Computed values

We ran DFT (r2SCAN) on the La-Y-Au compound La$_3$Y$_2$Au$_3$ [Immm] and found that its energy width ΔE of the hyperbolic window is 0.00 eV and its mean imaginary part of the interband dielectric function from 800 to 2500 nm is 37.
When the Rh-Cu-Ga compound Rh$_2$CuGa [P4/mmm] is calculated with DFT (r2SCAN), the energy width ΔE of the hyperbolic window is 0.00 eV and the mean imaginary part of the interband dielectric function from 800 to 2500 nm is 34.
We ran DFT (r2SCAN) on the Ca-Ag-Au compound Ca$_4$Ag$_2$Au$_5$ [P2/m] and found that its energy width ΔE of the hyperbolic window is 0.00 eV and its mean imaginary part of the interband dielectric function from 800 to 2500 nm is 24.
When SrCu2 [C2/m] is calculated with DFT (r2SCAN), the energy width ΔE of the hyperbolic window is 0.00 eV and the mean imaginary part of the interband dielectric function from 800 to 2500 nm is 31.
When the Ti-W compound TiW$_3$ [Immm] is calculated with DFT (r2SCAN), the energy width ΔE of the hyperbolic window is 0.00 eV and the mean imaginary part of the interband dielectric function from 800 to 2500 nm is 45.
We ran DFT (r2SCAN) on Sc2Al [I4/mmm] and found that its energy width ΔE of the hyperbolic window is 0.00 eV and its mean imaginary part of the interband dielectric function from 800 to 2500 nm is 36.
We ran DFT (r2SCAN) on YPt2Si2 [P4/nmm] and found that its energy width ΔE of the hyperbolic window is 0.00 eV and its mean imaginary part of the interband dielectric function from 800 to 2500 nm is 22.
We ran DFT (r2SCAN) on the Sr-Ca-Ga compound SrCa$_3$Ga$_2$ [Pmc2$_1$] and found that its energy width ΔE of the hyperbolic window is 0.00 eV and its mean imaginary part of the interband dielectric function from 800 to 2500 nm is 23.
When the Sr-Mg-Pd compound SrMg$_9$Pd$_3$ [C2/m] is calculated with DFT (r2SCAN), the energy width ΔE of the hyperbolic window is 0.00 eV and the mean imaginary part of the interband dielectric function from 800 to 2500 nm is 47.
When the Sr-Ca-Mg compound SrCaMg$_2$ [P4/mmm] is calculated with DFT (r2SCAN), the energy width ΔE of the hyperbolic window is 0.00 eV and the mean imaginary part of the interband dielectric function from 800 to 2500 nm is 12.
When the La-Cu-Ag compound La$_3$CuAg$_2$ [P4/mmm] is calculated with DFT (r2SCAN), the energy width ΔE of the hyperbolic window is 0.00 eV and the mean imaginary part of the interband dielectric function from 800 to 2500 nm is 23.
When the Pd-Ag-Zn compound Pd$_4$AgZn$_{15}$ [P4/mmm] is calculated with DFT (r2SCAN), the energy width ΔE of the hyperbolic window is 0.00 eV and the mean imaginary part of the interband dielectric function from 800 to 2500 nm is 16.
We ran DFT (r2SCAN) on the Mg-Cu-Al compound Mg$_2$Cu$_2$Al$_3$ [C2/m] and found that its energy width ΔE of the hyperbolic window is 0.00 eV and its mean imaginary part of the interband dielectric function from 800 to 2500 nm is 36.
We ran DFT (r2SCAN) on the Cu-Al compound Cu$_2$Al [Cmcm] and found that its energy width ΔE of the hyperbolic window is 0.00 eV and its mean imaginary part of the interband dielectric function from 800 to 2500 nm is 15.
We ran DFT (r2SCAN) on VWMo [C2/m] and found that its energy width ΔE of the hyperbolic window is 0.00 eV and its mean imaginary part of the interband dielectric function from 800 to 2500 nm is 41.
We ran r2SCAN+rVV10 on La$_6$P$_2$STe$_3$ [C2/m] and found that its energy width ΔE of the hyperbolic window is 0.25 eV and its mean imaginary part of the interband dielectric function from 800 to 2500 nm is 13.
When the Sr-Pd-In compound SrPd$_2$In$_2$ [P4/nmm] is calculated with DFT (r2SCAN), the energy width ΔE of the hyperbolic window is 0.00 eV and the mean imaginary part of the interband dielectric function from 800 to 2500 nm is 40.
We ran DFT (r2SCAN) on Y$_2$Rh$_3$PtSi$_4$ (yttrium rhodium platinum silicide) [P$\bar{4}$m2] and found that its energy width ΔE of the hyperbolic window is 0.00 eV and its mean imaginary part of the interband dielectric function from 800 to 2500 nm is 41.
When the Zn-Ga compound Zn$_{15}$Ga [P$\bar{6}$m2] is calculated with DFT (r2SCAN), the energy width ΔE of the hyperbolic window is 0.00 eV and the mean imaginary part of the interband dielectric function from 800 to 2500 nm is 21.
We ran DFT (r2SCAN) on the La-Pt-Zn compound LaPt$_3$Zn$_2$ [P6/mmm] and found that its energy width ΔE of the hyperbolic window is 0.00 eV and its mean imaginary part of the interband dielectric function from 800 to 2500 nm is 38.
We ran DFT (r2SCAN) on the Sc-Ru-Zn compound Sc$_3$RuZn$_8$ [R3m] and found that its energy width ΔE of the hyperbolic window is 0.00 eV and its mean imaginary part of the interband dielectric function from 800 to 2500 nm is 43.
When Ca$_2$Rh$_5$InGe$_2$ (calcium rhodium indium germanide) [P4/mbm] is calculated with DFT (r2SCAN), the energy width ΔE of the hyperbolic window is 0.00 eV and the mean imaginary part of the interband dielectric function from 800 to 2500 nm is 28.
When Sr$_2$Zn$_3$Si (strontium zinc silicide) [Fmmm] is calculated with DFT (r2SCAN), the energy width ΔE of the hyperbolic window is 0.00 eV and the mean imaginary part of the interband dielectric function from 800 to 2500 nm is 38.
We ran DFT (r2SCAN) on the Zr-Cu compound ZrCu$_2$ [I4/mmm] and found that its energy width ΔE of the hyperbolic window is 0.00 eV and its mean imaginary part of the interband dielectric function from 800 to 2500 nm is 32.
When the Zr-Pd-Al compound ZrPdAl$_2$ [Pnma] is calculated with DFT (r2SCAN), the energy width ΔE of the hyperbolic window is 0.00 eV and the mean imaginary part of the interband dielectric function from 800 to 2500 nm is 34.
We ran DFT (r2SCAN) on the Ca-Rh-Zn compound Ca$_3$Rh$_3$Zn$_8$ [Immm] and found that its energy width ΔE of the hyperbolic window is 0.00 eV and its mean imaginary part of the interband dielectric function from 800 to 2500 nm is 50.
We ran DFT (r2SCAN) on the Au-Al-Sn compound AuAlSn [C2/m] and found that its energy width ΔE of the hyperbolic window is 0.00 eV and its mean imaginary part of the interband dielectric function from 800 to 2500 nm is 55.
We ran DFT (r2SCAN) on the Ir-Pt-Zn compound IrPtZn$_6$ [Fmmm] and found that its energy width ΔE of the hyperbolic window is 0.00 eV and its mean imaginary part of the interband dielectric function from 800 to 2500 nm is 39.
When Ca5RhPd2 [Pbam] is calculated with DFT (r2SCAN), the energy width ΔE of the hyperbolic window is 0.00 eV and the mean imaginary part of the interband dielectric function from 800 to 2500 nm is 29.
When AgAuIn$_3$PtY$_3$ [P$\bar{6}$] is calculated with DFT (r2SCAN), the energy width ΔE of the hyperbolic window is 0.15 eV and the mean imaginary part of the interband dielectric function from 800 to 2500 nm is 28.
We ran DFT (r2SCAN) on In7Ga5 [Pmm2] and found that its energy width ΔE of the hyperbolic window is 0.00 eV and its mean imaginary part of the interband dielectric function from 800 to 2500 nm is 65.
When the Ca-Au-Sn compound Ca$_3$AuSn$_2$ [P4/mmm] is calculated with DFT (r2SCAN), the energy width ΔE of the hyperbolic window is 0.00 eV and the mean imaginary part of the interband dielectric function from 800 to 2500 nm is 24.